Calculated properties

## Al2Ta3ZrC2(11-20) (P3m1, no. 156), 4.7-Å-thick slab
HSE06 results
density of states N(E) averaged over approximately EF ± 0.2 eV: 0.426 states/eV per atom

## Au2Pt3(0001) (R-3m, no. 166), 11.6-Å-thick slab
r²SCAN results
remark: doubtful: the average over energy may be far from the value at the Fermi level itself, and can even change the other way
density of states N(E) averaged over approximately EF ± 0.2 eV: 0.874 states/eV per atom

## Pt(110) (I4/mmm, no. 139), 7.1-Å-thick slab
r²SCAN+SOC results
density of states N(E) averaged over approximately EF ± 0.2 eV: 1.529 states/eV per atom

## Al3Co2(10-11) (R-3m, no. 166), 7.1-Å-thick slab
r²SCAN+rVV10 results
density of states N(E) averaged over approximately EF ± 0.2 eV: 0.410 states/eV per atom
spin polarisation of the electronic states near the Fermi level: -1.13 %
largest local magnetic moment (spin contribution): 1.807 μ_B

## ZnCo2Y2(100) (Immm, no. 71), 4.0-Å-thick slab
PBEsol results
density of states N(E) averaged over approximately EF ± 0.2 eV: 0.965 states/eV per atom

## Rh3Ta, (0001) slab, with a thickness of about 11 Å
PBEsol results
density of states N(E) averaged over approximately EF ± 0.2 eV: 0.966 states/eV per atom

## Nb8Pd, (001) film, about 14 Å thick ({110} on the underlying cubic axes), with Ta for the outermost Nb
r²SCAN results
density of states N(E) averaged over approximately EF ± 0.2 eV: 1.009 states/eV per atom

## Hf2N(11-20) (P-3m1, no. 164), 14.4-Å-thick slab
v2-sregTM results
density of states N(E) averaged over approximately EF ± 0.2 eV: 0.682 states/eV per atom